Calculated properties

oxygen vacancy (V_O) close to the interface between amorphous HfO2 and amorphous In2O3, 1.3 Å into the a-In2O3 from interface 1; HSE06 (remark: one site in one model; shallow levels aren't counted; a nearby site is lower; a lower state of another sort isn't counted; a lower structure may be missing); q for E_VBM ≤ EF ≤ E_CBM in a-In2O3: 2 e